Computed values

| compound | symmetry | functional | remark | result |
|---|---|---|---|---|
| ZnPb3STe3 | R3m | DFT-PBEsol | - | second-order elastic constant C44 18.93 GPa; VRH Poisson's ratio 0.384; v_L (polycrystal) 2.942 km/s; S-wave velocity of the polycrystalline material 1.277 km/s; Debye temperature (elastic) 140.6 K |
| Nb2WC2Si | P6_3/mmc | PET-OMat-S (machine-learned potential) | - | second-order elastic constant C44 155.1 GPa; VRH Poisson's ratio 0.292; v_L (polycrystal) 6.431 km/s; S-wave velocity of the polycrystalline material 3.484 km/s; Debye temperature (elastic) 493.7 K |
| GaYSc6O12 | R-3 | SevenNet-l3i5+D3(BJ) (machine-learned potential) | - | second-order elastic constant C44 69.38 GPa; frequency of the highest optical mode at Γ in the computed cell 633.9 cm⁻¹; excess enthalpy over a mechanical mixture of R-3 Sc3YO6 and R-3 Sc3GaO6 -18.95 meV atom⁻¹; VRH Poisson's ratio 0.325; v_L (polycrystal) 7.932 km/s; S-wave velocity of the polycrystalline material 4.037 km/s |
| ordered Cd0.5Zn0.5Se0.25Te0.75 | P3m1 | PET-OMat-S (machine-learned potential) | - | second-order elastic constant C44 15.46 GPa; VRH Poisson's ratio 0.314; v_L (polycrystal) 3.353 km/s; S-wave velocity of the polycrystalline material 1.746 km/s; Debye temperature (elastic) 184.4 K |
| CuCo2Nb | P4/mmm | SevenNet-0 (machine-learned potential) | doubtful: it relaxed to a cell whose proportions differ from the given one's by over 8% | second-order elastic constant C44 38.03 GPa; VRH Poisson's ratio 0.399; v_L (polycrystal) 5.186 km/s; S-wave velocity of the polycrystalline material 2.128 km/s; Debye temperature (elastic) 309.0 K |
| AuSr2As | R3m | MACE-MPA-0 (machine-learned potential) | - | second-order elastic constant C44 12.27 GPa; VRH Poisson's ratio 0.335; v_L (polycrystal) 3.002 km/s; S-wave velocity of the polycrystalline material 1.496 km/s; Debye temperature (elastic) 155.6 K |
| Al2Co3Cd | P4/mmm | PET-OMat-S (machine-learned potential) | - | second-order elastic constant C44 109.0 GPa; VRH Poisson's ratio 0.256; v_L (polycrystal) 5.914 km/s; S-wave velocity of the polycrystalline material 3.386 km/s; Debye temperature (elastic) 479.1 K |
| CuSiP2 | I-42d | PET-MAD-S 1.6 (machine-learned potential) | - | second-order elastic constant C44 32.20 GPa; VRH Poisson's ratio 0.371; v_L (polycrystal) 5.954 km/s; S-wave velocity of the polycrystalline material 2.694 km/s; Debye temperature (elastic) 347.2 K |
| Ca3Na3AsSb2 | P-62m | PET-OMat-S (machine-learned potential) | - | second-order elastic constant C44 24.82 GPa; VRH Poisson's ratio 0.208; v_L (polycrystal) 4.444 km/s; S-wave velocity of the polycrystalline material 2.698 km/s; Debye temperature (elastic) 292.9 K |
| Ga2SrP2 | R-3m | PBEsol+D3(BJ) | - | second-order elastic constant C44 47.80 GPa; VRH Poisson's ratio 0.227; v_L (polycrystal) 5.439 km/s; S-wave velocity of the polycrystalline material 3.234 km/s; Debye temperature (elastic) 383.7 K |
| MnCr3Ta2 | R-3m | MACE-MPA-0 (machine-learned potential) | - | second-order elastic constant C44 62.62 GPa; VRH Poisson's ratio 0.362; v_L (polycrystal) 5.343 km/s; S-wave velocity of the polycrystalline material 2.486 km/s; Debye temperature (elastic) 348.7 K |
| Hg5MgSe4Te2 | P3m1 | PET-OMat-S (machine-learned potential) | - | second-order elastic constant C44 10.80 GPa; VRH Poisson's ratio 0.348; v_L (polycrystal) 2.844 km/s; S-wave velocity of the polycrystalline material 1.373 km/s; Debye temperature (elastic) 144.4 K |
| LaYGa2 | P4/mmm | PET-OMat-S (machine-learned potential) | - | second-order elastic constant C44 44.62 GPa; VRH Poisson's ratio 0.313; v_L (polycrystal) 3.854 km/s; S-wave velocity of the polycrystalline material 2.010 km/s; Debye temperature (elastic) 229.7 K |
| ordered In0.25Al0.75Sb0.5P0.5 | P3m1 | PET-OMat-S (machine-learned potential) | - | second-order elastic constant C44 23.11 GPa; VRH Poisson's ratio 0.280; hardness (Vickers, empirical estimate) 4.394 GPa; v_L (polycrystal) 4.949 km/s; S-wave velocity of the polycrystalline material 2.734 km/s; Debye temperature (elastic) 303.4 K |
| Ni2RhSc3 | P4/mmm | SevenNet-l3i5 (machine-learned potential) | - | second-order elastic constant C44 28.96 GPa; VRH Poisson's ratio 0.380; v_L (polycrystal) 5.207 km/s; S-wave velocity of the polycrystalline material 2.291 km/s; Debye temperature (elastic) 304.4 K |
| AgY2Mg | P4/mmm | MACE-MPA-0 (machine-learned potential) | - | second-order elastic constant C44 36.32 GPa; VRH Poisson's ratio 0.278; v_L (polycrystal) 4.122 km/s; S-wave velocity of the polycrystalline material 2.285 km/s; Debye temperature (elastic) 256.4 K |
| AuBaP | I4_1md | DFT-PBEsol | - | second-order elastic constant C44 33.90 GPa; VRH Poisson's ratio 0.278; v_L (polycrystal) 3.763 km/s; S-wave velocity of the polycrystalline material 2.086 km/s; Debye temperature (elastic) 237.9 K |
| MgAg2Sn | P4/mmm | SevenNet-l3i5 (machine-learned potential) | - | second-order elastic constant C44 11.42 GPa; VRH Poisson's ratio 0.436; v_L (polycrystal) 3.143 km/s; S-wave velocity of the polycrystalline material 1.056 km/s; Debye temperature (elastic) 131.2 K |
| AlCrF6 | R-3 | DFT-PBEsol | - | second-order elastic constant C44 71.97 GPa; maximum local spin moment 2.502 μ_B; VRH Poisson's ratio 0.040; v_L (polycrystal) 5.497 km/s; S-wave velocity of the polycrystalline material 3.806 km/s; Debye temperature (elastic) 547.7 K |
| Sn3Ge11 | R3m | PET-OMAD-S (machine-learned potential) | - | second-order elastic constant C44 25.87 GPa; VRH Poisson's ratio 0.276; hardness (Vickers, empirical estimate) 4.436 GPa; v_L (polycrystal) 4.184 km/s; S-wave velocity of the polycrystalline material 2.327 km/s; Debye temperature (elastic) 263.0 K |
| PdMoTi2 | P4/mmm | PET-MAD-S 1.6 (machine-learned potential) | - | second-order elastic constant C44 53.60 GPa; VRH Poisson's ratio 0.344; v_L (polycrystal) 5.401 km/s; S-wave velocity of the polycrystalline material 2.631 km/s; Debye temperature (elastic) 351.5 K |
| HfTaZn2 | P4/mmm | PET-OMat-S (machine-learned potential) | - | second-order elastic constant C44 91.46 GPa; VRH Poisson's ratio 0.320; v_L (polycrystal) 4.018 km/s; S-wave velocity of the polycrystalline material 2.067 km/s; Debye temperature (elastic) 267.7 K |
| NiAg2Si | P6_3/mmc | MACE-MPA-0 (machine-learned potential) | - | second-order elastic constant C44 50.92 GPa; VRH Poisson's ratio 0.336; v_L (polycrystal) 4.341 km/s; S-wave velocity of the polycrystalline material 2.157 km/s; Debye temperature (elastic) 287.1 K |
| TlCaSbCl6 | P312 | PET-OMAD-S (machine-learned potential) | - | second-order elastic constant C44 7.00 GPa; VRH Poisson's ratio 0.348; v_L (polycrystal) 2.610 km/s; S-wave velocity of the polycrystalline material 1.261 km/s; Debye temperature (elastic) 133.5 K |